| Compound | Symmetry | Case | Theory | Largest host-atom relaxation distance [Å] |
|---|---|---|---|---|
| Cd2SSe | I-42d | neutral He interstitial, 40-atom cell | HSE06 | 0.078 |
| Ag2In2SiSe6 | Cc | neutral point defect V_Se (site 3 of 6), periodic cell with 44 atoms | HSE06 | 0.823 |